{"formula": "ZnPtMgY", "sg": "F-43m, No. 216", "xc": "DFT-r2SCAN", "interband ε2 (3 eV)": 9.2, "interband ε2 (5 eV)": 5.3}
{"formula": "Pd2PtAu6", "sg": "C2/m", "xc": "DFT-r2SCAN", "interband ε2 (0.5 eV)": 54, "interband ε2 (0.75 eV)": 33, "interband ε2 (1 eV)": 27, "interband ε2 (1.25 eV)": 25, "interband ε2 (1.5 eV)": 22, "interband ε2 (2 eV)": 16}
{"formula": "HfZrMnIr", "sg": "F-43m", "xc": "DFT-r2SCAN", "interband ε2 (0.5 eV)": 42, "interband ε2 (0.75 eV)": 27, "interband ε2 (1 eV)": 24, "interband ε2 (1.25 eV)": 24, "interband ε2 (1.5 eV)": 26, "interband ε2 (2 eV)": 21}
{"formula": "Cu2Pt3Pd3", "sg": "Pmmm, No. 47", "xc": "DFT-r2SCAN", "interband ε2 (0.5 eV)": 92, "interband ε2 (0.75 eV)": 69, "interband ε2 (1 eV)": 39, "interband ε2 (1.25 eV)": 34, "interband ε2 (1.5 eV)": 28, "interband ε2 (2 eV)": 19}
{"formula": "Mo6TmSe8 Chevrel phase", "xc": "DFT-r2SCAN", "interband ε2 (0.5 eV)": 8.7, "interband ε2 (0.75 eV)": 4.0, "interband ε2 (1 eV)": 2.3, "interband ε2 (1.25 eV)": 2.4, "interband ε2 (1.5 eV)": 5.8, "interband ε2 (2 eV)": 12}
{"formula": "AlYLa", "sg": "I4mm, No. 107", "xc": "DFT-r2SCAN", "interband ε2 (0.5 eV)": 84, "interband ε2 (0.75 eV)": 53, "interband ε2 (1 eV)": 44, "interband ε2 (1.25 eV)": 32, "interband ε2 (1.5 eV)": 21, "interband ε2 (2 eV)": 19}
{"formula": "AuRu2Sc8", "sg": "Imm2, No. 44", "xc": "DFT-r2SCAN", "interband ε2 (0.5 eV)": 46, "interband ε2 (0.75 eV)": 24, "interband ε2 (1 eV)": 17, "interband ε2 (1.25 eV)": 24, "interband ε2 (1.5 eV)": 28, "interband ε2 (2 eV)": 20}
{"formula": "Eu4Sb2O", "sg": "I4/mmm", "xc": "r²SCAN+rVV10", "interband ε2 (0.5 eV)": 17, "interband ε2 (0.75 eV)": 17, "interband ε2 (1 eV)": 10, "interband ε2 (1.25 eV)": 6.0, "interband ε2 (1.5 eV)": 5.3, "interband ε2 (2 eV)": 4.8}
{"formula": "GaMg2", "sg": "Cmcm, No. 63", "xc": "DFT-r2SCAN", "interband ε2 (0.5 eV)": 71, "interband ε2 (0.75 eV)": 62, "interband ε2 (1 eV)": 61, "interband ε2 (1.25 eV)": 84, "interband ε2 (1.5 eV)": 56, "interband ε2 (2 eV)": 29}
{"formula": "Sc5GeO5", "sg": "C2/m", "xc": "DFT-r2SCAN", "interband ε2 (3 eV)": 5.8, "interband ε2 (5 eV)": 3.8}
{"formula": "Cu3Ir2", "sg": "R-3m, No. 166", "xc": "DFT-r2SCAN", "interband ε2 (0.5 eV)": 103, "interband ε2 (0.75 eV)": 79, "interband ε2 (1 eV)": 62, "interband ε2 (1.25 eV)": 42, "interband ε2 (1.5 eV)": 36, "interband ε2 (2 eV)": 24}
{"formula": "SnAlAu4Li2", "sg": "R-3m, No. 166", "xc": "DFT-r2SCAN", "interband ε2 (3 eV)": 7.7, "interband ε2 (5 eV)": 3.9}
{"formula": "Zn5MgCa2", "sg": "Cmcm, No. 63", "xc": "DFT-r2SCAN", "interband ε2 (3 eV)": 7.3, "interband ε2 (5 eV)": 3.8}
{"formula": "Hf2IrPd", "sg": "Fm-3m", "xc": "DFT-r2SCAN", "interband ε2 (3 eV)": 5.6, "interband ε2 (5 eV)": 14}
{"formula": "Hf3Y", "sg": "P63/mmc, No. 194", "xc": "DFT-r2SCAN", "interband ε2 (3 eV)": 16, "interband ε2 (5 eV)": 5.3}
{"formula": "Sc3YC2Te2", "sg": "P3m1, No. 156", "xc": "DFT-r2SCAN", "interband ε2 (3 eV)": 7.8, "interband ε2 (5 eV)": 9.3}
{"formula": "Ag6ZrSc", "sg": "Pmm2, No. 25", "xc": "DFT-r2SCAN", "interband ε2 (0.5 eV)": 77, "interband ε2 (0.75 eV)": 41, "interband ε2 (1 eV)": 28, "interband ε2 (1.25 eV)": 20, "interband ε2 (1.5 eV)": 17, "interband ε2 (2 eV)": 16}
{"formula": "Al3AuNb12", "sg": "Pmmm, No. 47", "xc": "DFT-r2SCAN", "interband ε2 (3 eV)": 20, "interband ε2 (5 eV)": 11}
{"formula": "AuBa2As3", "sg": "Fmmm, No. 69", "xc": "r²SCAN+rVV10", "interband ε2 (0.5 eV)": 9.8, "interband ε2 (0.75 eV)": 5.6, "interband ε2 (1 eV)": 9.5, "interband ε2 (1.25 eV)": 11, "interband ε2 (1.5 eV)": 11, "interband ε2 (2 eV)": 15}
{"formula": "VCu2Zn3", "sg": "P4/mmm", "xc": "DFT-r2SCAN", "interband ε2 (0.5 eV)": 58, "interband ε2 (0.75 eV)": 40, "interband ε2 (1 eV)": 34, "interband ε2 (1.25 eV)": 32, "interband ε2 (1.5 eV)": 34, "interband ε2 (2 eV)": 25}
{"formula": "Y2ScMg6", "sg": "P6/mmm", "xc": "DFT-r2SCAN", "interband ε2 (0.5 eV)": 54, "interband ε2 (0.75 eV)": 53, "interband ε2 (1 eV)": 38, "interband ε2 (1.25 eV)": 25, "interband ε2 (1.5 eV)": 17, "interband ε2 (2 eV)": 14}
{"formula": "GaFeY2", "sg": "P4/mmm, No. 123", "xc": "DFT-r2SCAN", "interband ε2 (0.5 eV)": 39, "interband ε2 (0.75 eV)": 33, "interband ε2 (1 eV)": 25, "interband ε2 (1.25 eV)": 20, "interband ε2 (1.5 eV)": 15, "interband ε2 (2 eV)": 19}
{"formula": "SrSbSe2F", "sg": "P4/nmm, No. 129", "xc": "r²SCAN+rVV10", "interband ε2 (0.5 eV)": 23, "interband ε2 (0.75 eV)": 25, "interband ε2 (1 eV)": 35, "interband ε2 (1.25 eV)": 42, "interband ε2 (1.5 eV)": 13, "interband ε2 (2 eV)": 10}
{"formula": "Bi4Ti3Y", "sg": "Fmmm, No. 69", "xc": "DFT-r2SCAN", "interband ε2 (3 eV)": 16, "interband ε2 (5 eV)": 10}